r²SCAN predicts that Zn at the Σ13 (31-40)[0001] symmetric tilt grain boundary in hcp Ru (one solute atom per 0.83 nm²) (remark: not checked against measurements; the host has moments that may be an artifact) has an E_seg^FS (substitutional site in bulk Ru → most stable site on either fracture surface, negative = bound) of -1.94 eV.